OH-covered wurtzite CoO(0001) (5.7 bridging OH/nm²) as a model for the native oxide on Co, reaction MoOF4 → MoOF3* + F*, lateral cell area 1.40 nm², under 10 Pa of gas
functional: transition-state theory on optB88-vdW//r²SCAN+rVV10
remark: r2SCAN+rVV10 missed its lab check on sticking probabilities; a higher saddle may lie on the way; other bonds change too; this method nearly closes the oxide's gap
log10 of the reverse rate constant in s⁻¹ (250 °C): 7.5

Si$_{0.5}$Ge$_{0.5}$(100)-(2×1) surface, each dimer atom capped by one Cl, etch step (*Si)2GeCl2 + Cl2(g) → (*Si)GeCl3 + *SiCl (Cl2 breaking the Ge-Si back bond; once the site has reacted with 1 Cl2), Ge site with initial d(Ge–Cl) = 2.14, 2.24 Å and d(Ge–Si) = 2.37, 2.46 Å, 1.22 nm² supercell
functional: r²SCAN+rVV10
remark: not checked against measurements; includes the strain of a crowded layer; one random arrangement of the alloy
adsorption energy before reaction (negative if bound): -0.21 eV
reaction energy (from the separated reactants to the product): -2.51 eV

amorphous In-Ga-Zn-O (In:Ga:Zn = 2:2:1), O atom (bonded to 1 In, 1 Ga and 1 Zn at 1.84 to 2.06 Å), sample 6, generated by quenching, no defect introduced
functional: r²SCAN with semicore states
remark: such values missed their lab check; a learned potential made the glass
quadrupole coupling C_Q of ¹⁷O: 4.77 MHz

Nb at the Σ5 (001) twist grain boundary in bcc Mo, one solute atom per 0.99 nm²
functional: r2SCAN
remark: not checked against measurements
free-surface segregation energy from a substitutional site in bulk Mo (negative if bound) (solute at its most stable site on either fracture surface): -0.16 eV

bare NiAl (110) substrate, surface Ni atom (bonded to 6 Al and 4 Ni, and to Mo of the adsorbate; 0.1 Å below the adsorbate-free surface's top heavy atom; one of 2 alike) beside reacted Mo(CO)6 (split into C5MoO5 (on Al and Ni) and CO (on Ni)), areal coverage of 1.08 per square nanometer
functional: r²SCAN on r²SCAN+rVV10 geometries
remark: other products may be lower
Bader charge of Ni (ground state): -1.63 e
Bader charge of Ni (with the core hole, counting its charge): -0.81 e

gas-phase reaction MoO2Br2 + B(OH)(OSiH3)2 → MoO(OB(OSiH3)2)(OH)Br2, second reactant: a molecular model of boron's hydroxyl; surface modeled: silica
functional: ωB97X-D3(BJ)
Hirshfeld charge on the Mo in the first reactant: 0.83 e
H-O distance (reacting bond in the second reactant): 0.96 Å
H-O Mayer bond order (reacting bond in the second reactant): 0.91

monoclinic gallium oxide, point defect $\mathrm{W_{Ga}}$, minimum-energy configuration at every charge state
functional: DD-r²SCAN
remark: the supercell may bias an open shell's anisotropy; not checked against measurements
lowest principal value of the elastic dipole (positive if it expands the crystal) (charge +2, Fermi level at the valence band top): 3.3 eV
middle principal value of the elastic dipole (positive if it expands the crystal) (charge +2, Fermi level at the valence band top): 8.4 eV
highest principal value of the elastic dipole (positive if it expands the crystal) (charge +2, Fermi level at the valence band top): 8.5 eV

gaseous ReO2F2, name: difluorodioxorhenium
functional: PBE0-D3(BJ)//ωB97X-D3(BJ)
remark: not checked against measurements
vertical ionization energy: 10.25 eV
adiabatic ionization energy: 9.31 eV
vertical electron affinity: 2.02 eV
adiabatic electron affinity: 2.55 eV
anion vertical detachment energy: 3.44 eV

the aqueous cleavage of the Zn-O bond of Zn(OH)(H2O)2-OZn(OH)(H2O)2 (a cluster model of an oxide of In, Ga, Zn or Sn, such as IGZO or ITO) by acetic acid, 3 further explicit waters, etchant at 1 mol/L, a path on which the metal first binds the new group
functional: LC-ωPBE-D3(BJ)/SMD//B3LYP-D4
remark: this method missed its lab check; the metal has fewer neighbors than in many solids, so may react far more easily than its film; the metal may hold too few waters; ωB97M-V's barriers on metals are below measured ones; forms with a further bridge, which can be much lower, were left out
Gibbs energy barrier at 25 °C (largest rise from the reactants or any minimum reached first): 26.6 kJ/mol
log10 of the Eyring rate per bond in s⁻¹ (25 °C, 1 mol/L of etchant): 8.1

interstitial H near the a-SiO$_{2}$/a-InGaZnO$_{4}$ interface (model 2), 4.0 Å from interface 2 in a-SiO$_{2}$, bonded to 1 O for q = +1 and to 1 Si for q = -1
functional: HISS
remark: one site in one model; one charge is only metastable; its depth differs with its charge; the same calculation in HSE06 missed its lab check
transition level above valence band of amorphous InGaZnO4 (+1/0): 6.15 eV
transition level above valence band of amorphous InGaZnO4 (+1/-1): 4.64 eV

the gas-phase addition MoO2Br2 + N2H4 → MoO(NH2NH)(OH)Br2
functional: PW6B95-D3(BJ)//ωB97X-D3(BJ)
remark: not checked against measurements
reaction enthalpy at 298 K: -48.0 kJ/mol

bare NiSi(010), in the setting Pnma, whose b is the shortest axis, surface Ni atom (bonded to 4 Si, and to Cl and Mo of the adsorbate; 0.3 Å above the adsorbate-free surface's top heavy atom) beside intact adsorbed MoOCl4, coverage 0.89 per nm²
functional: r²SCAN on r²SCAN+rVV10 geometries
remark: the thin slab distorts; the surface is metastable, as it has a lower form; at best metastable, as a reacted form is lower
Bader charge of Ni (ground state): -0.35 e
Bader charge of Ni (with the core hole, counting its charge): 0.00 e

isolated neutral K–Ti atom pair, lowest state found, E$_{int}$/V$_{nn}$, with V$_{nn}$ the nuclear repulsion energy
functional: scalar-relativistic r²SCAN
remark: not checked against measurements; r2SCAN's free Ti atom has a configuration that isn't the lowest in CCSD(T)
screening function (0.8 Å apart): 0.0260
screening function (0.9 Å apart): 0.0184
screening function (1 Å apart): 0.0138
screening function (1.1 Å apart): 0.0104
screening function (1.2 Å apart): 0.00775
screening function (1.3 Å apart): 0.00576

F-atom loss on electron ionization of gaseous C$_{2}$F$_{5}$Br (products: CF$_{2}$BrCF$_{2}$⁺ + F + 2 e⁻), parent molecule: bromopentafluoroethane
functional: ωB97M-V//ωB97X-D3(BJ)
thermochemical threshold energy at 0 K: 13.99 eV

an isolated pair of neutral Ag and Ba atoms, lowest electronic state found
functional: scalar-relativistic r²SCAN
highest occupied orbital energy (2.4 Å apart): -2.86 eV
highest occupied orbital energy (2.6 Å apart): -2.92 eV

regular Si-N bond near the interface of nitrided SiO2 on 4H-SiC(11-20), 0.8 Å into the 4H-SiC from interface 1, total charge 0, reaction: among the atoms of Si-N + H2O, a step that breaks Si-O and O-H and forms Si-O, Si-O and N-H
functional: HISS + transition-state theory with a kT/h prefactor
remark: one path at one site in one model; a more direct path may be much lower; not checked against measurements
log10 of the zero-point-corrected forward rate per second (at 125 °C): -9.3
log10 of the zero-point-corrected forward rate per second (at 400 °C): 0.0
log10 of the zero-point-corrected reverse rate per second (at 125 °C): -2.3
log10 of the zero-point-corrected reverse rate per second (at 400 °C): 4.1

cubic cadmium sulfide in F-43m, point defect $\mathrm{P_{i}}$
functional: DD-RSH-CAM
remark: a lower state may be missing; a further charge may be stable; this method missed its lab check
highest stable charge: 3 e

RuCp2 adsorbed on bare CoSi2(111), ending in a Si-Co-Si trilayer, coverage 0.91 per nm², intact
functional: rev-vdW-DF2
remark: not checked against measurements
adsorption energy (negative if bound): -0.58 eV

2D SnTe (monolayer, SnS prototype), ε$_{zigzag}$ = -2%, armchair axis fixed, relaxed from a polar configuration
functional: PBEsol
remark: not checked against measurements; it has no polar well
lattice constant along the armchair axis: 4.473 Å
lattice constant along the zigzag axis: 4.384 Å
thickness between its outer atomic planes: 3.18 Å
polar displacement of the metals along the armchair axis: 0.001 Å
2D stress along the armchair axis (positive if tensile): -0.58 N/m
2D stress along the zigzag axis (positive if tensile): -1.03 N/m

the reaction NHN* → N2* + H* on Ir(111)
functional: RPBE//rev-vdW-DF2
remark: the saddle is mainly another motion than the bond's breaking
activation barrier from the adsorbed reactant: 0.51 eV

gas-phase reaction Al2H2(CH3)4 → 2 AlH(CH3)2
functional: PBE0-D3(BJ)
remark: not checked against measurements
dissociation enthalpy at 298 K: 153.4 kJ/mol
reaction entropy at 298 K and 1 bar: 192 J/(mol K)

amorphous In-Ga-Zn oxide (In:Ga:Zn = 1:1:2), Zn atom (neighbours O at 1.90, 1.91 and 2.01 Å; nearest metal Ga at 2.84 Å; 1.97 Å from the defect) at an O vacancy (charge +1; the missing O was bonded to 1 Ga and 2 Zn; nearest metals Ga at 1.8 Å, Zn at 2.0 Å, Zn at 2.4 Å, Zn at 3.5 Å and Zn at 3.7 Å)
functional: LAK on r²SCAN geometries
remark: not checked against measurements; a learned potential made the glass; the isotropic part lacks core polarization; this form is never the stable one in HSE06
isotropic ⁶⁷Zn hyperfine coupling: 63.2 MHz
principal ⁶⁷Zn hyperfine value (smallest in size): 52.7 MHz
principal ⁶⁷Zn hyperfine value (middle in size): 60.1 MHz
principal ⁶⁷Zn hyperfine value (largest in size): 76.8 MHz

gas-phase dissociation Ge(OH)(OiPr)⁻ → Ge(OiPr) + OH⁻
functional: ωB97M-V//ωB97X-D3(BJ)
remark: not checked against measurements
dissociation energy at 0 K: 2.94 eV

Fe (iron) in Im-3m, under [100] uniaxial tensile stress
functional: PBEsol
shortest Fe-Fe distance (among the unstrained crystal's neighbours, at the highest stress): 2.48 Å
longest Fe-Fe distance (among the unstrained crystal's neighbours, at the highest stress): 3.31 Å

isolated neutral W–Pt atom pair, lowest-energy electronic solution found, vs. two non-interacting atoms
functional: scalar-relativistic ωB97M-V
remark: not checked against measurements
interaction energy (1 Å apart): 297.1 eV

the reaction CH3NC(CH3)(O)NCH3* → CH3NC(CH3)O* + CH3N* on Ni(111)
functional: harmonic transition-state theory on RPBE//rev-vdW-DF2
log10 of the forward rate constant in s⁻¹ (200 °C): 11.1
log10 of the forward rate constant in s⁻¹ (300 °C): 11.5
log10 of the forward rate constant in s⁻¹ (400 °C): 11.8
log10 of the backward rate constant in s⁻¹ (300 °C, per site at unit coverages): -9.8

amorphous InGaZnO4 (cooled at 3 K/ps), O atom (bonded to 2 Ga and 1 Zn; 3.13 Å from the defect) at an O vacancy (charge +2; the missing O was bonded to 1 In, 1 Ga and 2 Zn; nearest metals Zn at 2.1 Å, In at 2.2 Å, Zn at 2.3 Å, Ga at 2.6 Å and Ga at 3.6 Å)
functional: r2SCAN
remark: such values missed their lab check; a learned potential made the glass; includes a lasting rearrangement of the glass
quadrupole coupling C_Q of ¹⁷O: 6.26 MHz
field-gradient asymmetry η: 0.41

c-boron arsenide, point defect $\mathrm{F_{As}}$, spin-1/2 defect with net charge +1, F in an off-center position
functional: r2SCAN
on-site force constant of F (softest direction): 2.9 eV/Å²
on-site force constant of F (intermediate direction): 3.0 eV/Å²
on-site force constant of F (stiffest direction): 22.6 eV/Å²

amorphous In-Zn mixed oxide with a molar In-to-Zn ratio of 1:3, Zn atom (bonded to 4 O at 1.96 to 2.03 Å) (the lower in coupling of 2 such), sample 4, generated by quenching, no defect introduced
functional: r²SCAN with semicore states
remark: such values missed their lab check; a learned potential made the glass
quadrupole coupling C_Q of ⁶⁷Zn: 9.7 MHz

amorphous In-Ga-Zn-O (In:Ga:Zn = 3:1:1), O atom (bonded to 2 In and 1 Ga; 2.47 Å from the defect) at interstitial H (charge +1; as a hydroxyl; nearest metals Ga at 2.6 Å, In at 2.6 Å, In at 2.6 Å, In at 3.0 Å and Zn at 3.2 Å)
functional: r2SCAN
remark: not checked against measurements; a learned potential made the glass; without the cell's charged background, about 0.2 eV higher per unit of positive charge; with the core hole its sign may differ
initial-state O 1s binding-energy shift (relative to its element's mean in the defect-free film): 0.37 eV
initial-state O 1s binding-energy shift (relative to the same atom without the defect): 0.08 eV

gas-phase dissociation BH(NEtMe) → BH + NEtMe
functional: ωB97M-V//ωB97X-D3(BJ)
remark: not checked against measurements
bond dissociation energy at 0 K: 4.53 eV

reaction [TaO(C$_{2}$H$_{4}$NO$_{2}$)(OH)$_{2}$(H$_{2}$O)] + C$_{2}$H$_{5}$NO$_{2}$ ⇌ [TaO(C$_{2}$H$_{4}$NO$_{2}$)$_{2}$(OH)(H$_{2}$O)] + H$_{2}$O in aqueous solution, ligand, in any protonation state: glycinate
functional: ωB97M-V/SMD//B3LYP-D4 with 12 explicit outer waters
remark: not checked against measurements, and ωB97M-V/SMD's mean absolute error on binding constants is 1.8 log units
log10 of the equilibrium constant at 25 °C: 0.3
standard Gibbs energy of reaction at 25 °C: -1.8 kJ/mol